Crystal & Space group & Functional & Remark & Formation enthalpy [eV/atom] \\
\hline
lanthanum lutetium tantalum oxide (LaLu2TaO7) & Cmcm & SevenNet-0+D3(BJ) (machine-learned potential) & - & -3.6 \\
KRuF2Cl2 & P4/mmm & r²SCAN & - & -1.7 \\
ZnSb2Te & R3m & PET-OMAD-S+D3(BJ) (machine-learned potential) & - & 0.0 \\
ordered Al4.5In1.5N & P-3m1 & SevenNet-l3i5 (machine-learned potential) & - & 0.0 \\
RbKLi2Cd2Te4 & C222 & MACE-MPA-0 (machine-learned potential) & - & -0.9 \\
Pt4S6SeTe & P3m1 & MS-B86bl & doubtful: it includes the strain energy of another functional's geometry & -0.2 \\
Ba2Sn3Ge & Imm2 & LDA & doubtful: it includes the strain energy of another functional's geometry & -0.6 \\
iridium zirconium telluride (IrZrTe4) & P2/m & HSE06 & doubtful: it includes the strain energy of another functional's geometry & -0.6 \\
barium indium telluride (Ba2InTe4) & P21/m & r²SCAN & - & -1.4 \\
Y2ScIrIn3Sn2 & Amm2 & HSE06 & - & -0.7 \\
Zr3IrCoNiAl3 & P-6 & SevenNet-0 (machine-learned potential) & - & -0.7 \\
silver indium iodide (AgIn4I5) & R-3m & LAK & doubtful: it includes the strain energy of another functional's geometry & -0.7 \\
Cd3InTa2Pd18 intermetallic & I4mm & GGA-PBEsol & - & -0.4 \\
rubidium strontium tin sulfide (Rb2SrSn2S4) & C2/m & MACE-MPA-0 (machine-learned potential) & - & -1.1 \\
zirconium titanium nitride (ZrTi2N) & Cmmm & HSE06 & doubtful: it includes the strain energy of another functional's geometry & -1.1 \\
ScSF & Pmmn & vdW-DF & doubtful: it includes the strain energy of another functional's geometry & -3.1 \\